Computed values

Task: estimate the TASK result for N on Si's site near the interface of SiO2 on Si(001) (1.5 Å into the Si from interface 2, at a site bonded to 2 O + 2 Si) (remark: one site in one model; one charge is only metastable; includes a wider rearrangement of the stack; its rebonding leaves an atom further out short of a bond; the same calculation in HSE06 missed its lab check).
Answer: +1/0 trap level above the silicon valence band edge -0.30 eV

Task: estimate the HISS result for interstitial H near the interfaces of the HfO2/SiO2 stack on Si(110) (0.6 Å on the Si side of interface 1, the top Si(110) face under SiO2, coordinated by 1 Si at charge +1 and by 1 Si at charge -1) (remark: one site in one model; a metastable level in HSE06; its depth differs with its charge; the same calculation in HSE06 missed its lab check).
Answer: 0/-1 trap level above the silicon valence band edge 0.83 eV